DFT results

[transition-state theory on HSE06-D3(BJ)//r2SCAN+rVV10 with a ωB97M-V cluster correction] (2×1) Si(100) with one fluorine atom chemisorbed on each atom of the surface dimers, etch step (*Si)2(*SiF)Si• + HCl(g) → (*Si)2(*SiF)SiCl + H(g) (the dangling bond taking Cl from HCl), 1.18 nm² cell (remark: r2SCAN+rVV10 missed its lab check on barriers; semilocal DFT tends to lower or remove radicals' barriers): log base 10 of the number of barrier crossings per second per open site from the gas at 25 °C and 1 Torr = -8.9, log base 10 of the number of barrier crossings per second per open site from the gas at 250 °C and 1 Torr = -3.3, log base 10 of the number of barrier crossings per second per open site from the gas at 600 °C and 1 Torr = -0.1, common logarithm of the rate coefficient in s⁻¹ for crossing the barrier from the adsorbed state at 25 °C = -3.5, common logarithm of the rate coefficient in s⁻¹ for crossing the barrier from the adsorbed state at 250 °C = 3.8, common logarithm of the rate coefficient in s⁻¹ for crossing the barrier from the adsorbed state at 600 °C = 7.7
[transition-state theory on ωB97M-V//r2SCAN+rVV10 with a CCSD(T) cluster correction] hydroxylated α-cristobalite SiO2(101) with 4.9 single silanols per nm², etch step (*CH2)(*O)2SiF + HF(g) → (*O)2SiF2 + *CH3 (HF breaking the Si-C back bond; CH2 in place of one of the site's O neighbours), 1.63 nm² cell (remark: r2SCAN+rVV10 missed its lab check on barriers): log10 of the rate in s⁻¹ at which a free site reacts over the barrier with the gas at 1 Torr, 25 °C = -29.7, log10 of the rate in s⁻¹ at which a free site reacts over the barrier with the gas at 1 Torr, 250 °C = -15.9, log10 of the rate in s⁻¹ at which a free site reacts over the barrier with the gas at 1 Torr, 600 °C = -8.5, log10 of the unimolecular rate constant in s⁻¹ at 25 °C, adsorbed state to transition state = -29.2, log10 of the unimolecular rate constant in s⁻¹ at 250 °C, adsorbed state to transition state = -11.2, log10 of the unimolecular rate constant in s⁻¹ at 600 °C, adsorbed state to transition state = -1.7